* bare monoclinic HfO2(-111), band of the symmetric C-H stretch of CH3 bonded to Si (the higher in wavenumber of 2 such; 2 modes per cell) at the reacting site after the step SiMe3Cl → SiMe3* + Cl*, 1.3 nm² cell: r2SCAN+rVV10 (remark: not checked against measurements; the product may have lower forms) IR intensity per cell with the field normal to the surface 1.9 km/mol
* DB_Si (back-bonded to 1 Ge + 1 O + 1 Si) in the near-interface region of SiO₂/Si₀.₅Ge₀.₅(001) with Si₀.₅Ge₀.₅ strained in plane to Si, 0.7 Å into the Si0.5Ge0.5 from interface 2, total charge -1, reaction: Si-H + H in a bond of the channel → bare Si + H2: HISS + transition-state theory with a kT/h prefactor (remark: one path at one site in one model; the bonds that change differ from those named; the products have a lower arrangement; the same calculation in HSE06 missed its lab check) log10 k_r (s⁻¹, ZPE-corrected, T = 125 °C) 10.6, log10 k_r (s⁻¹, ZPE-corrected, T = 400 °C) 11.7
* hydroxylated α-cristobalite SiO₂(101) (single silanols, 4.9 OH/nm²), band of the Si-O stretch of OH bonded to Si (mixed with the motion of the slab's own bonds; 3 modes per cell) at the reacting site after the step Hf-O-H* + ZnEt2 → Hf-O-ZnEt* + C2H6 (earlier: HfCl4 binds at O-H and loses Cl as HCl, then H2O replaces the grafted group's Cl with OH, releasing HCl (three times)), A_cell = 1.6 nm²: r2SCAN+rVV10 (remark: not checked against measurements; the product may have lower forms) IR intensity per cell with the field normal to the surface 140 km/mol
* H_i in a-In-Ga-Sn-O (In:Ga:Sn = 4:1:1), realization no. 3 of the 155-atom cell, electron chemical potential at the CBM, atomic reference ½H₂: r²SCAN (remark: a learned potential made the glass; the activation energy is too high, to judge by measurements on In-Ga-Zn oxides; the highest saddle's energy is only estimated) sum of the lowest formation energy and the long-range migration barrier, charge +1 -0.28 eV